Calculated properties

Within PET-MAD-S 1.6 (machine-learned potential), Ca2AsCl (P3m1) (remark: without LO-TO splitting) is found to have a highest Γ-point phonon frequency of 244 1/cm.